Computed values

CF3CH2OH on an otherwise clean Cu(111) surface (associative (non-dissociative) adsorption at 1.14 nm⁻²) was studied in r²SCAN+rVV10, where its min. d(O–Cu), adsorbate O to surface Cu equals 2.23 Å and its largest C-O bond length change upon adsorption equals 0.013 Å.